First-principles data

Compound; Space group; Method; Remark; Result
BaSrBi₂O₂S₃; Cm, no. 8; PBEsol; -; "hole effective mass (harmonic mean over directions) 0.612 mₑ; shear modulus (VRH average) 24.21 GPa; aggregate Young's modulus Y (VRH) 62.13 GPa; Hill-averaged Poisson ratio 0.283; isotropic aggregate VP 3.607 km s⁻¹"
YGe₂TaO₈; I4̄, no. 82; PBEsol; doubtful; hole effective mass (harmonic mean over directions) 1.533 mₑ
InGa₃Al₂P₂As₄; P1, no. 1; r2SCAN; -; "hole effective mass (harmonic mean over directions) 0.219 mₑ; highest zone-center phonon frequency of the computed cell 426.9 1/cm; ΔH_mix relative to Ga₂AlPAs₂ (Cm) and In₂AlPAs₂ (Cm) 9.932 meV/atom"
MgCd₂F₆; P3̄1m, no. 162; rev-vdW-DF2; -; hole effective mass (harmonic mean over directions) 1.835 mₑ
Cs₂CaCd₂S₄; C2/m, no. 12; r2SCAN; -; hole effective mass (harmonic mean over directions) 0.940 mₑ
ScBiO₂I₂; P4mm, no. 99; TASK; doubtful; hole effective mass (harmonic mean over directions) 0.629 mₑ
HfSn₂S₂Se₄; P3m1, no. 156; r2SCAN; -; hole effective mass (harmonic mean over directions) 0.621 mₑ
Cu₂Al₂Se₃S; Pm, no. 6; optPBE-vdW; -; "hole effective mass (harmonic mean over directions) 0.982 mₑ; ΔH_mix relative to CuAlSe₂ (P42/m) and CuAlS₂ (P42/m) 0.853 meV/atom"
NaCu₂VSe₄; P4̄2m, no. 111; TM; doubtful; hole effective mass (harmonic mean over directions) 0.686 mₑ
B2AlInPAs3; Cm; TASK; -; hole effective mass (harmonic mean over directions) 0.258 mₑ
Cs₃Ag₃As₂; R3̄m, no. 166; PBEsol; -; "hole effective mass (harmonic mean over directions) 0.950 mₑ; shear modulus (VRH average) 8.11 GPa; aggregate Young's modulus Y (VRH) 21.66 GPa; c11 33.64 GPa; c12 11.86 GPa"
ScAlSi₂O₇; C2, no. 5; SG4; -; hole effective mass (harmonic mean over directions) 2.460 mₑ